Computed values

MFM capacitor at V = 0 (film: Pca21 ZrO2 (001), both electrodes: W (110)), 8 cation planes thick, bcc W strained to fit the film, abrupt single-domain model, polarization counted from cubic fluorite, with 1/2 O added and 1/2 H added for each outermost cation at its top interface, polarized toward the top interface, planes counted from the interface that the polarization points away from | r²SCAN+rVV10 (remark: not checked against measurements) | layer-resolved out-of-plane cation–anion polar shift (cation layer 8) 0.25 Å